Simulation summary

According to HSE06 on r2SCAN geometries (VASP), the S_Si substitutional defect at a (0001) double Shockley SF (DSSF) with (6,2) stacking in SiC (silicon carbide) [P6_3mc] (4H polytype, Zhdanov numbers counted towards the Si face, charge 0) (remark: not checked against measurements; a lower structure may be missing) has a segregation energy E_seg from a cubic site in the bulk to the site nearest the stacking-fault plane (negative values indicate attraction) of -0.082 eV and a minimum segregation energy over sites near the fault (with respect to the cubic site in the bulk, negative for attraction) of -0.101 eV. At the r2SCAN level, substitutional Zr on the Al sublattice at an anti-phase boundary on (111) in Al3Sc (scandium trialuminide) [Pm-3m] (with a shift of 1/2[1-10]) (remark: not checked against measurements) shows a segregation energy at the site closest to the fault plane (negative = bound) of -0.379 eV, a ΔE_seg (most favorable site near the fault, negative = segregation favored) of -1.768 eV and a change in fault energy per 1% of sites, estimated for a dilute random solid solution of -30.8 mJ/m². According to PBEsol on rescaled r2SCAN geometries (VASP), Ca_Ga at the ISF on the (111) plane in GaP (gallium(III) phosphide) [F-43m] (charge -1) (remark: not checked against measurements; uncertain by about 0.005 eV from the potential step across the fault) has a dopant segregation energy at the site closest to the fault plane, taken from the side of the polar fault with the lower dopant energy, negative values meaning segregation is favored of -0.169 eV. At the r2SCAN level, C on N's site at the coherent twin boundary on (111) in BN [F-43m] (a rotation twin, charge -1) (remark: not checked against measurements) shows a dopant segregation energy at the site closest to the fault plane, taken from the side of the polar fault with the lower dopant energy, negative values meaning segregation is favored of 0.046 eV and a minimum segregation energy over sites near the planar fault, for the side of the polar fault on which the defect has the lower energy, negative if bound to the fault of -0.024 eV.